monoclinic HfO₂ (P2₁/c), In_Hf–Hᵢ complex, total magnetic moment 1 μB for q = -1 and 0 μB for q = -2, metastable configuration at q = -1; HSE06 + one-dimensional multiphonon theory (remark: one charge is never the lowest (negative U); the pair isn't bound at some charges; the host also self-traps holes; other routes probably dominate; depends on where the coupling is taken; such values missed their lab check badly, and real capture can be far faster); direct multiphonon-emission cross section for valence-band hole capture at 300 K, q = -2: 2.2e-16 cm²; direct multiphonon-emission cross section for valence-band hole capture at 150 K, q = -2: 1.2e-16 cm²; direct multiphonon-emission cross section for valence-band hole capture at 450 K, q = -2: 5.9e-16 cm²; Cp (300 K, direct multiphonon capture, defect charge q = -2 before capture): 1.5e-09 cm³/s; thermal activation energy of σp near 300 K, hole capture by the defect in charge state -2: 0.05 eV